WC predicts that a (101)-oriented tetragonal Pt₄NiAu surface [P4/mmm] (10.7-Å-thick slab) has an E_vac − EF of 5.05 eV.

r2SCAN gives a (010)-oriented monoclinic AgGa₄Al₃ surface [C2/m] (4.3-Å-thick slab) an E_vac − EF of 4.49 eV.

LDA predicts that a (110)-oriented tetragonal CuAl₄ surface [I4/mmm] (8.0-Å-thick slab) has an E_vac − EF of 4.57 eV.

PBEsol gives a (001)-oriented tetragonal BaRh₄Sn₆ surface [I4̄2m] (9.6-Å-thick slab) an E_vac − EF of 4.33 eV.

HSE06 predicts that the (110) surface of Hf2MnIr [P4/mmm] (9.0 Å film) has an E_vac − EF of 4.18 eV.

r2SCAN gives the point defect Pb_{Sb} in a sheet of Sb₂Te₃ (doped with 12.5% lead) (remark: doubtful) an E_vac − EF of 5.18 eV.

r2SCAN predicts that a slab cut parallel to the (101̄0) plane of Ni₂InGa₂ (thickness t ≈ 11 Å (ordered-cell indices)) has an E_vac − EF of 4.76 eV.

vdW-DF3-opt1 predicts that a slab cut parallel to the (110) plane of Ru₄RhAl₅ (film thickness ~9 Å, {310}-oriented with respect to the parent cubic axes, Ga in place of the outermost Al) has an E_vac − EF of 4.52 eV.